Computed values

According to TM, Ru4PtGa5 (No. 123) (remark: doubtful: it includes the strain energy of another functional's geometry) has a formation energy of -0.46 eV per atom. At the PBEsol level, PtNiCuAl (No. 47) shows a formation energy of -0.58 eV per atom. According to HSE06+D3(BJ), SbAsTe3 (No. 12) (remark: doubtful: it includes the strain energy of another functional's geometry) has a formation energy of -0.02 eV per atom. According to PBEsol, Mg2Zn3S2O3 (No. 1) has a formation energy of -1.53 eV per atom. At the LDA level, Mg2Hg2S3Se (No. 160) shows a formation energy of -0.81 eV per atom. At the SCAN+rVV10 level, InB4NP4 (No. 160) (remark: doubtful: the cell isn't fully relaxed) shows a formation energy of -0.18 eV per atom. According to SevenNet-l3i5 (machine-learned potential), C9Si7 (No. 156) has a formation energy of 0.43 eV per atom. At the WC level, Ba2BiBr (R-3m) (remark: doubtful: it includes the strain energy of another functional's geometry) shows a formation energy of -1.50 eV per atom.